DFT results

crystal	space group	system	theory	remark	result
F_O defect in a-In-Ga-Zn-O with a cation ratio of In:Ga:Zn = 3:1:1	-	site: O, original coordination: 4 In (2.10, 2.18, 2.23, 2.40 Å)	HSE06 (relaxed in HSE06)	a learned potential made the glass; not checked against measurements; one site in one model	E_c − ε(+1/−1) -1.21 eV
4H-SiC (P63mc) with B on 0.781% of the Si sites (3.8×10²⁰ cm⁻³)	-	periodic array of neutral dopants, site beside 4 C (hexagonal), at the undoped r2SCAN lattice, site symmetry 3m, no spin-orbit coupling	TASK on r2SCAN geometries	the same calculation in HSE06 missed its lab check; another form is close in energy, and other methods may prefer it	calculated bandgap shift of the undoped host with the same number of holes and a uniform compensating background 0.010 eV; Drude effective mass of the pure host with as many valence-band holes on a homogeneous negative background 1.14 m₀; unscreened plasma frequency ħω_p (undoped host, same hole density, compensating jellium) 0.677 eV
CH2CH2CH2CHCHCH ring adsorbed on Mo(110)	-	-	RPBE//rev-vdW-DF2	the same calculation in rev-vdW-DF2 missed its lab check	formation energy referenced to gas-phase CH4 and H2 5.95 eV
bulk crystalline HfO2	P21/c	etch reaction HfO2(s) + 4 CH3COOH(g) → Hf(CH3COO)4(g) + 2 H2O(g)	RPBE//r2SCAN+rVV10	only r2SCAN+rVV10 has a lab check's verdict	overall reaction energy per atom removed -0.01 eV